DFT results

the gas-phase dissociation BaI → Ba + I by PBE0-D3(BJ)//ωB97X-D3(BJ) (remark: not checked against measurements; the neutral has a lower form) → ΔE_diss(0 K) 3.41 eV
gas-phase dissociation Mo(allyl)(CO)2 → Mo(CO)2 + allyl by ωB97M-V//ωB97X-D3(BJ) (remark: not checked against measurements; a ground state's spin is unsure) → ΔE_diss(0 K) 2.99 eV
SiH2I + Cl channel of gas-phase SiH2ClI dissociation by ωB97M-V//ωB97X-D3(BJ) (remark: not checked against measurements) → ΔE_diss(0 K) 4.64 eV
gas-phase dissociation RhCp(PMe3) → Rh(PMe3) + Cp by PBE0-D3(BJ)//ωB97X-D3(BJ) (remark: not checked against measurements; a ground state's spin is unsure) → ΔE_diss(0 K) 2.94 eV